{"formula": "LiSc5Hf2As8O32", "sg": "I-42m", "xc": "DFT (r2SCAN)", "density [g/cm³]": 5.11, "energy above competing phases [meV/atom]": 30, "cohesive energy [eV/atom]": 5.46}
{"formula": "CdCu2Zr", "sg": "Fm-3m", "xc": "DFT (r2SCAN)", "density [g/cm³]": 8.58, "energy above competing phases [meV/atom]": 2, "cohesive energy [eV/atom]": 3.81, "states at Fermi level [per eV per atom]": 0.33}
{"formula": "TiO2", "sg": "Pbca", "xc": "DFT (r2SCAN)", "density [g/cm³]": 4.60, "cohesive energy [eV/atom]": 6.73, "expt.": "TiO2 (phase not stated): cohesive energy 1913 kJ/mol (atomisation enthalpy at 298 K); TiO2 (rutile, P42/mnm): density 4.3 g/cm³ (298 K)"}
{"formula": "Ag2KSbO4", "sg": "P4_122", "xc": "DFT (r2SCAN)", "density [g/cm³]": 6.17, "energy above competing phases [meV/atom]": 46, "cohesive energy [eV/atom]": 3.69}
{"formula": "Sr5Ti7O19", "sg": "Pmma", "xc": "r2SCAN+U", "density [g/cm³]": 4.90, "energy above competing phases [meV/atom]": 56}
{"formula": "PtNi9", "sg": "P4/m", "xc": "DFT (r2SCAN)", "density [g/cm³]": 10.84, "energy above competing phases [meV/atom]": 8, "cohesive energy [eV/atom]": 4.78, "states at Fermi level [per eV per atom]": 1.19}
{"formula": "TcVNiO7", "sg": "P2_13", "xc": "r2SCAN+U+rVV10", "density [g/cm³]": 3.44, "energy above competing phases [meV/atom]": 106}
{"formula": "Pd4KRb", "sg": "F-43m", "xc": "DFT (r2SCAN)", "density [g/cm³]": 7.40, "energy above competing phases [meV/atom]": 45, "cohesive energy [eV/atom]": 2.99, "states at Fermi level [per eV per atom]": 0.63}
{"formula": "In9Mg", "sg": "R-3m", "xc": "r2SCAN+rVV10", "density [g/cm³]": 6.98, "energy above competing phases [meV/atom]": 17, "cohesive energy [eV/atom]": 2.58, "states at Fermi level [per eV per atom]": 0.42}
{"formula": "1T-palladium diselenide", "sg": "P-3m1", "xc": "r2SCAN+rVV10", "density [g/cm³]": 7.36, "energy above competing phases [meV/atom]": -43, "cohesive energy [eV/atom]": 3.61, "states at Fermi level [per eV per atom]": 0.39, "expt.": "PdSe2 (distorted pyrite-type orthorhombic, Pbca): density 6.77 g/cm³"}
{"formula": "MgCdS2", "sg": "R-3m", "xc": "DFT (r2SCAN)", "density [g/cm³]": 4.40, "energy above competing phases [meV/atom]": 62, "cohesive energy [eV/atom]": 3.35}
{"formula": "Ga13Cs3As10", "sg": "Pm-3", "xc": "r2SCAN+rVV10", "density [g/cm³]": 5.43, "energy above competing phases [meV/atom]": 45, "cohesive energy [eV/atom]": 3.19}